W₃MoSe₄S₄ in No. 156 was studied in r2SCAN + spin-orbit coupling (remark: The undoped crystal's own electrons and holes change the coefficient by 10 μV/K or more up to 10¹⁹ per cm³ at 900 K, and the second set's often at heavier doping and lower temperature too. Those values hang on the gap, and on giving electrons and holes the same relaxation time. r2SCAN usually makes a gap too narrow. HSE06 gives these bands a gap of 0.96 eV), where its intrinsic carrier density at 600 K equals 5.5e+16 cm^-3 and its intrinsic carrier density at 900 K equals 1.1e+18 cm^-3.